According to PBEsol, one adsorbed C atom on an Hf(0001) substrate has a distance to the nearest Hf atom (at the easiest hop's saddle) of 2.07 Å, a height above the clean surface's outermost atom (at the easiest hop's saddle) of 0.83 Å and a magnitude of its Hirshfeld spin moment (at the easiest hop's saddle) of 0.00 μB.